Task: estimate the transition-state theory on optB88-vdW//r2SCAN+rVV10 (no better than guessing on published processes) result for the initial uptake of RuO4 after the inhibitor acetylacetone (enol) (100 Pa; a full layer wherever it stays) on TiN(100) (bare) versus OH-terminated a-SiO2 at 4.1 per nm² (precursor pressure of 10 Pa) (remark: r2SCAN+rVV10 missed its lab check on sticking probabilities; first steps on ideal surfaces, not a film's selectivity; one patch of a glass that a learned potential made; the limits are for a further step that takes 1 s or no time; the slab has a lower form; this approach missed its lab check on selectivity; uptake on TiN(100) is rough).
Answer: lower limit of log10 of the uptake rate on TiN(100) over that on SiO2 (150 °C) 10.1, lower limit of log10 of the uptake rate on TiN(100) over that on SiO2 (250 °C) 8.8, lower limit of log10 of the uptake rate on TiN(100) over that on SiO2 (350 °C) 7.7, upper limit of log10 of the uptake rate on TiN(100) over that on SiO2 (150 °C) 22.2, upper limit of log10 of the uptake rate on TiN(100) over that on SiO2 (250 °C) 20.8 and upper limit of log10 of the uptake rate on TiN(100) over that on SiO2 (350 °C) 19.7